Simulation summary

- HgIrMoNi (space group I4/mmm, tetragonal): DFT-PBEsol mean density of states in a window of roughly ±0.4 eV centred on E$_F$ 0.604 states/eV per atom, G$_H$ 78.11 GPa, aggregate Young's modulus Y (VRH) 208.4 GPa, highest zone-center phonon frequency of the computed cell 242.7 1/cm, energy relative to the composition-weighted average of HgMoIr$_2$ and HgMoNi$_2$ in their P4/mmm forms -2.582 meV per atom, Poisson's ratio (Hill) 0.334